First-principles data

| Crystal | Symmetry | Method | Mixing energy relative to In3AlN4 and In3GaN4 in the P3m1 structure [meV atom⁻¹] |
|---|---|---|---|
| In9AlGa2N12 | P31m | DFT (LDA) | -0.836 |